Simulation summary

formula  functional  energy from the start [eV]
Si: silicon with 2 Pd and 1 H added, in charge state −1, structure d49c1b  Ours   (PBEsol)  -0.28